Simulation summary

DFT (PBEsol) predicts that the (110) facet of MnFe3PtPd (#25) (thickness t = 6.4 Å) has a specific surface energy of 2.48 J m⁻².

r2SCAN meta-GGA predicts that the (101) facet of U2Cu4As5 (#139) (thickness t = 3.9 Å) (remark: doubtful) has a work function of 5.08 eV.

SCAN0 predicts that a N-for-O substitution (N_O) (site 2 of 6) in TaNbO5 (#5) (N doping level: 5%) (remark: doubtful) has a calculated largest spacing between adjacent energy levels near the Fermi level of 2.934 eV.

PBEsol+SOC gives the (10-10) facet of Sc2Co3Si (#194) (thickness t = 4.3 Å) a calculated band gap of 0.00 eV.

HSE12 predicts that TiCoAl4 (Amm2) has a N(E) within ~0.2 eV of EF of 0.368 states/eV per atom.

r2SCAN+SOC predicts that Rb3As2 (#15) has a N(E) within ~0.4 eV of EF of 0.837 states/eV per atom.

r2SCAN+rVV10 predicts that a S-for-O substitution (S_O) in BaLaO (#129) (1 in every 8 substituted) has a ΔE_sub of 3.71 eV.

r2SCAN meta-GGA predicts that As substituting for S (site 1 of 2) in Ag2Ga2S3Te (C2) (1 in 12) has a ΔE_sub of 1.69 eV.